Compound & Case & Method & Result \\
\hline
MnP-type RhSi(010) with one adsorbed C atom per cell & 142 Å² surface cell & r²SCAN & mean Rh–C bond distance across the interface between added atoms and substrate 1.95 Å; mean Si–C bond distance across the interface between added atoms and substrate 1.81 Å \\
C/Rh(100) (fcc Rh) at 7.8 C atoms/nm² after random deposition and annealing & 2-sample average, 116 Å² lateral cell & r²SCAN & mean Rh–C bond distance across the interface between added atoms and substrate 2.04 Å \\